DFT results

With r²SCAN, we obtain for Ag2AlIO6 in Fm-3m a formation energy of -0.8 eV per atom.
With GGA-PBEsol, we obtain for NiAs-type CoSb a formation energy of -0.2 eV per atom. In the lab, CoSb (P63/mmc) shows a formation enthalpy of -41.8 kJ/mol (hexagonal, 298 K).